First-principles data

Calculations on the reaction Ru(C2H5)Cp(CO)2* → Ru(C2H5)Cp(CO)* + CO* on Ru(10-15) precovered with 8.9 O per nm² (1.69 nm² cell) with rev-vdW-DF2 (remark: the layer has a lower arrangement that the search missed; the barrier may be too high, as the path starts above the reactants' lowest state; the layer rearranges into a higher form than its reference, and a lower one may exist; the search may have missed a lower arrangement of the layer) yield a length of the breaking Ru-C bond in the transition state of 2.57 Å, a magnitude of the TS imaginary frequency with the slab atoms held fixed of 85 cm⁻¹, a net Bader charge of the adsorbate at the transition state of 0.10 e and a ZPE correction to Ea,fwd of -0.01 eV.